Calculated properties

Calculations on a single adatom of Co on the Ru(0001) substrate capped with one pseudomorphic Cu layer with transition-state theory on PBEsol with r²SCAN+rVV10's prefactor (remark: not checked against measurements; the added element's arrangement is assumed; the prefactor is assumed, and may be tenfold off) yield a surface exchange rate per path for the adatom at 25 °C of 8.6e+10 s⁻¹. Calculations on the 180° polarization domain wall on (10-10) in wurtzite-structure Al0.833Ga0.167N (zigzag inversion domain boundary (IDB*), single random configuration of 216 sites) with HSE06 on r²SCAN+rVV10 geometries (remark: not checked against measurements) yield an areal energy density of the domain wall of 262 mJ/m² and a mean energy barrier for one-step propagation of a planar domain wall of 558 mJ/m². Calculations on an ordered monolayer of the thiol C11H22S (R-SH → RS* + H*, R = undec-10-enyl, H* on a surface anion) on pristine (-111) facet of monoclinic-phase HfO2 (1-molecule cell, 2.29 molecules/nm²) with r²SCAN+rVV10 on rev-vdW-DF2 geometries (remark: this kind of calculation missed its lab check; such changes were mostly too negative) yield a WF shift vs. uncoated substrate (flat-band vacuum-level step) of -0.71 eV. Calculations on a vacancy of N in Si2N2O (Cmc21) (net spin 0 μB at charge -1 and 1 μB at charge -2) with r²SCAN (remark: this method missed its lab check) yield a double acceptor level (-/2-) above E_v of 5.37 eV and a double acceptor level (-/2-) below E_c of 0.26 eV. With PBEsol on HSE06 geometries, we obtain for the model's 3 O atoms bonded to two Zr and one Si in the amorphous SiO2 in a stack of Hf0.5Zr0.5O2 on SiO2 (both amorphous) (remark: atoms' shifts narrowly missed their lab check; one small model of the interface; includes this model's interface dipole) an avg. initial-state O 1s CLS vs. mean BE in the a-Hf0.5Zr0.5O2 interior of 0.33 eV, a minimum O 1s binding energy shift without final-state screening, measured from the average line inside the amorphous Hf0.5Zr0.5O2 of 0.04 eV and an upper end of the range of initial-state O 1s binding-energy shifts from the average line inside the a-Hf0.5Zr0.5O2 of 0.62 eV. Calculations on an O atom (neighbours Zn at 1.87 Å (which has 3 O), Zn at 1.98 Å (4 O), Zn at 2.08 Å (4 O), In at 2.20 Å (3 O); 2.55 Å from the defect) at an O vacancy (charge 0; the missing O was bonded to 3 In and 1 Zn; nearest metals In at 1.5 Å, In at 2.0 Å, Zn at 2.8 Å, In at 2.8 Å and In at 3.3 Å) in low-density amorphous structure of InGaZnO4 at 5.24 grams per cubic centimetre (1 eV broadening applied, energy calibrant: measured ZnO peak) with r²SCAN with half a core hole (remark: such values missed their lab check; a learned potential made the glass) yield an O K-edge absorption onset at a cross section of 0.25 Mb of 531.74 eV, a center of gravity of the O K-edge absorption from 528 to 548 eV of 538.54 eV, an O K-edge XANES peak energy (peak 1 of 5) of 533.5 eV, an O K-edge absorption peak energy (2nd of 5 peaks) of 536.6 eV, an O K-edge XAS peak energy E_peak (3rd of 5) of 538.2 eV and an O K-edge XAS peak position (4th of 5 peaks) of 540.7 eV. With HSE06-D3(BJ)//r²SCAN+rVV10 with a CCSD(T) cluster correction, we obtain for the etch step (*O)SiF3 + CF2(g) → SiF3-CF2-*O (CF2 inserting into the Si-O back bond; once the site has reacted with 1 HF) on low-quartz SiO2 (0001) surface capped with F at 9.7 atoms per nm² (in-plane cell area of 1.44 nm²) (remark: r2SCAN+rVV10 missed its lab check on barriers) an E(TS) − E(adsorbed reactants) of 1.63 eV, a transition state energy E_TS referenced to the free reactants of 1.44 eV, a ΔE‡_rev of 1.63 eV and an overall activation energy (maximum energy increase from any state to any subsequent state) of 1.63 eV. Calculations on AlMe2(OiPr) adsorbed on bare CoSi2(111), ending in a Si-Co-Si trilayer (coverage 0.91 per nm², intact) with r²SCAN+rVV10 (remark: not checked against measurements; counts from the monomer, though the vapour can be largely dimers; at best metastable, as a reacted form is lower in r2SCAN+rVV10) yield an adsorption energy, defined as E(adsorbate/surface) − E(surface) − E(free adsorbate) of -2.42 eV. With HSE06, we obtain for interstitial Fe in wurtzite GaN (P63mc) (charge +1, spin 3/2, about C3v symmetry, nucleus: Ga with 4 N at 1.92 to 2.01 Å and 1 Fe at 2.53 Å, 2.53 Å from the atom with the most spin, mean of 3 alike) a ∫(ρ↑ − ρ↓) dV over the atom's Voronoi cell of -0.001 electrons, a local s-channel spin population (PAW-sphere projection) of -0.001 electrons and a PAW-sphere p spin population of the atom of -0.001 electrons. With rev-vdW-DF2, we obtain for BN(ads) on Ir(211) a Bader net charge Q_ads of -0.33 e, a work function change upon adsorption at one adsorbate per 1.09 nm² of 0.06 eV and a largest harmonic frequency of the adsorbed species of 1031 1/cm. With scalar-relativistic r²SCAN, we obtain for an isolated neutral In–W atom pair (lowest electronic state found, unrestricted calculation) a number of unpaired electrons (n_α − n_β) at r = 0.45 Å of 1, a number of unpaired electrons (n_α − n_β) at r = 0.5 Å of 1, a number of unpaired electrons (n_α − n_β) at r = 0.7 Å of 1, a number of unpaired electrons (n_α − n_β) at r = 0.8 Å of 1, a number of unpaired electrons (n_α − n_β) at r = 0.9 Å of 1 and a number of unpaired electrons (n_α − n_β) at r = 1 Å of 3. With rev-vdW-DF2//r²SCAN+rVV10, we obtain for the reaction Si2H6(g) → Si2H5* + H* (dissociative adsorption) at the two atoms of the upper terrace's last dimer (bare Si and bare Si) on otherwise H-covered Si(001)-2×1 with rebonded SB steps (4.73 nm² cell) (remark: r2SCAN+rVV10 missed its lab check on barriers; a bare dimer is flat rather than buckled in some state) a surface reaction barrier from the adsorbed reactant, E_act of 0.17 eV, a relative energy of the transition state (zero = separated reactants) of -0.20 eV, a backward reaction barrier of 2.01 eV and an overall activation energy, largest rise from any state to a later one of 0.17 eV. Calculations on AlH3(N(CH3)3) on Cu(111) with detailed balance with unit sticking on RPBE//rev-vdW-DF2 (remark: the same calculation in rev-vdW-DF2 missed its lab check on binding energies) yield a lg(k_des/s⁻¹) at T = 200 °C of 11.8, a lg(k_des/s⁻¹) at T = 300 °C of 12.6 and a lg(k_des/s⁻¹) at T = 400 °C of 13.2. Calculations on polar orthorhombic (Pca21) HfO2 with Mg on 6.25% of the cation sites and compensating vacancies on 3.12% of the O sites ((001) film at +2% biaxial strain, one quasi-random Hf30Mg2O62 cell) with r²SCAN (remark: not checked against measurements) yield a calculated E_gap (counting any defect levels) of 4.35 eV. With LAK ΔSCF on r²SCAN geometries, we obtain for an O atom (neighbours Ga at 1.87 Å (which has 3 O), Ga at 1.95 Å (5 O), In at 2.12 Å (5 O); 2.69 Å from the defect) at interstitial H (charge -1; as H on metal; nearest metals Ga at 1.5 Å, In at 3.0 Å, In at 3.0 Å, Ga at 3.1 Å and Ga at 3.2 Å) in amorphous indium-gallium oxide (1:2 In:Ga) (remark: not checked against measurements; a learned potential made the glass; usually not the lowest form at this charge; without the cell's charged background, about 0.2 eV higher per unit of positive charge) a ΔBE(O 1s) relative to the O mean in the defect-free film of -0.03 eV. With r²SCAN+rVV10, we obtain for a full inhibitor layer of C6H6 (bound by C6H6 → C6H5* + ½ H2) on clean Mo(110) (grafting density 2.6 molecules/nm², 1.54 nm² simulation cell) (remark: this method missed its lab check on layers' densities and losses) an average reaction energy per molecule of -1.84 eV and a re-adsorption reaction energy of the least strongly bound molecule of -1.66 eV. Calculations on an In atom (bonded to 5 O; to 6 O without the defect; 2.31 Å from the defect) at an O vacancy (charge +2; the missing O was bonded to 2 In, 1 Ga and 1 Zn; nearest metals Zn at 1.9 Å, In at 2.3 Å, In at 2.5 Å, Ga at 2.5 Å and Ga at 3.6 Å) in amorphous indium gallium zinc oxide with an atomic ratio of In:Ga:Zn = 10:1:1 with r²SCAN (remark: not checked against measurements; a learned potential made the glass; without the cell's charged background, about 0.2 eV higher per unit of positive charge; with the core hole its sign may differ) yield an initial-state contribution to the In 1s binding energy shift from the average over In atoms in the defect-free film of 0.74 eV and an initial-state In 1s core-level shift (CLS) from the same atom's binding energy in the pristine structure of 0.56 eV. Calculations on gaseous SnH2(NH3) (name: amminedihydridotin) with ωB97M-V//ωB97X-D3(BJ) (remark: not checked against measurements) yield a VIE of 7.74 eV, an adiabatic ionization energy of 7.28 eV, an adiabatic electron affinity for forming the anion as weakly bound fragments of 0.56 eV and a VDE of the anionic complex of weakly interacting fragments of 1.36 eV. Calculations on a H–N defect pair (H_i–N_O) in β-Ga2O3 (C2/m) (most stable geometry for each charge state) with DD-r²SCAN (remark: the pair may not be bound; not checked against measurements) yield a relaxation volume for q = +2, E_F at the VBM of 5.9 Å^3, a relaxation volume in charge state +2 with the Fermi level at the conduction band minimum of 20.2 Å^3, a change in formation energy per unit tensile biaxial strain in the (001) plane for charge state +2 with the Fermi level at the valence band maximum of -240 meV/% and a strain sensitivity of the charged-state formation energy at the VBM, q = +2, uniaxial tensile stress along [100], signed per unit tensile strain of -126 meV/%. With HSE06 on r²SCAN geometries, we obtain for Ag migration by the interstitial mechanism in HfN (Fm-3m) (remark: not checked against measurements; a hybrid on so coarse a k-mesh is unreliable in a metal) a migration barrier in all three dimensions of 2.14 eV. Calculations on gaseous SnMe3(NH2) (name: amidotrimethyltin) with binary-encounter-Bethe (BEB) theory on Hartree-Fock orbitals with an ωB97M-V threshold (remark: not checked against measurements) yield a Maxwellian-averaged ionization rate coefficient at an electron temperature of 2 eV of 4.2e-16 m³/s, a Maxwellian-averaged ionization rate coefficient at an electron temperature of 3 eV of 3.3e-15 m³/s, a Maxwellian-averaged ionization rate coefficient at an electron temperature of 5 eV of 2.1e-14 m³/s and a Maxwellian-averaged ionization rate coefficient at an electron temperature of 10 eV of 1.1e-13 m³/s. Calculations on the aqueous oxidation of the Si-Si bond of Si(GeH3)(SiH3)(OH)-SiH3 (a cluster model of SiGe) by peracetic acid (3 additional explicit water molecules, 1 M etchant, stepwise oxidation, alternative to the lowest pathway found) with LC-ωPBE-D3(BJ)/SMD//B3LYP-D4 (remark: this method missed its lab check) yield a Gibbs energy of activation at 25 °C taken as the largest increase from the reactants or any preceding minimum of 111.2 kJ/mol. Calculations on the etch step *WO2 + *O → WO3(g) (the W is an adatom, and takes O from the terrace) on W(110) at a terrace loading of 3.5 O/nm² (cell area 1.13 nm²) with transition-state theory on rev-vdW-DF2//r²SCAN+rVV10 (remark: not checked against measurements; the products lie above the transition state) yield a log10 of the barrier-crossing rate constant in s⁻¹ at 25 °C of 0.7, a log10 of the barrier-crossing rate constant in s⁻¹ at 250 °C of 6.1 and a log10 of the barrier-crossing rate constant in s⁻¹ at 600 °C of 9.0. Calculations on the elementary step Al(C2H5)(CH3)* + * → Al(CH3)* + C2H5* on Al-terminated Al3Ti(110) with r²SCAN+rVV10//rev-vdW-DF2 (remark: this method puts whole depositions too far uphill) yield a reaction energy with each species adsorbed separately of 0.03 eV. With PBEsol + Boltzmann transport with a constant mean free path, we obtain for shandite-type Pb2Pd3Se2 (r2SCAN lattice parameters and atomic positions) (remark: not checked against measurements) a three-axis average of the transverse orbital MR at a field-mean free path product of 100 T nm of 2.8 %, a three-axis average of the transverse orbital MR at a field-mean free path product of 1000 T nm of 85 %, an orbital LMR at B × MFP = 100 T nm (mean of three axes) of 1.5 % and an orbital LMR at B × MFP = 1000 T nm (mean of three axes) of 27 %. Calculations on the band of the O-Si stretch of SiH2 bonded to Cl and O (one mode per cell) at the reacting site after the step O-H* + SiH2Cl2 → O-SiH2Cl* + HCl on hydroxylated α-Al2O3(0001), with 15.3 bridging OH per nm² (1.4 nm² cell) with GGA-PBEsol (remark: not checked against measurements; the product may have lower forms) yield an integrated IR absorption intensity per cell, polarised along the surface normal of 66 km/mol. With r²SCAN-D4//PBE0-D3(BJ), we obtain for the gas-phase reaction SnH3(iPr) → SnH2 + C3H8 (remark: not checked against measurements) a single-step enthalpy barrier at 298 K of 190.8 kJ/mol. With rev-vdW-DF2, we obtain for the reaction Al(N(CH3)2)2* + RhCl(CO)2* → Al(N(CH3)2)2Cl* + Rh(CO)2* on Al/Rh-terminated RhAl(110) (remark: this method missed its lab check) a reaction barrier referenced to the separately adsorbed reactants of 0.07 eV. Calculations on the reaction SiHF* → SiH* + F* on Si-terminated tetragonal MoSi2(112) with rev-vdW-DF2 (remark: not checked against measurements; the surface itself rearranges) yield a reaction energy with each species adsorbed separately of -0.34 eV. With PBE0-D3(BJ) on r²SCAN+rVV10 geometries, we obtain for the reaction Hf-N + H2O → Hf-OH + H-N of one molecule with one Hf-N bond in amorphous phase of Hf2Si2O5N2 (at one 2.17 Å bond picked as typical, with the attacked Hf bonded to 3 N and 5 O, and the leaving N to 1 Si and 3 Hf at angles of 90°, 109° and 125° to the bond) (remark: barely checked against measurements; a learned potential made the glass; other bonds change too; probably about 0.2 eV too low, to judge by coupled cluster on molecules; the search is unsure in glasses with a metal; the attacked bond doesn't fully break; a higher saddle may lie on the way) a transition-state energy relative to the gas-phase molecule and pristine glass of 0.74 eV and a barrier to reaction from the molecule's energetically most favourable state beside the bond of 1.00 eV. With r²SCAN with a full core hole, we obtain for an O atom (neighbours In at 2.08 Å (which has 4 O), In at 2.09 Å (5 O), In at 2.21 Å (6 O); 2.28 Å from the defect) at an O vacancy (charge +2; the missing O was bonded to 4 In; nearest metals In at 2.3 Å, In at 2.3 Å, In at 2.6 Å, In at 2.6 Å and In at 3.3 Å) in amorphous indium gallium zinc oxide with an atomic ratio of In:Ga:Zn = 4:2:3 (1 eV broadening applied, energy calibrant: measured ZnO peak) (remark: not checked against measurements; a learned potential made the glass) an O K-edge XANES peak height (absolute cross section, peak 1 of 4) of 1.16 Mb, an O K-edge absorption cross section at the 2nd of 4 peaks of 0.54 Mb, an O K-edge XANES intensity at the top of peak 3 of 4 (as a cross section) of 0.55 Mb and an O K-edge NEXAFS peak height (absolute cross section, 4th of 4 peaks) of 0.52 Mb. Calculations on the splitting of CCHCHCHCHC* into CHCHCHC* and CHC* on the C54-TiSi2(111) surface with silicon as the outermost layer with optB88-vdW//rev-vdW-DF2 (remark: the same calculation in rev-vdW-DF2 missed its lab check; the barrier may be far too high, as the path may not begin at the reactant's lowest pose) yield an activation energy from the adsorbed reactant of 1.16 eV.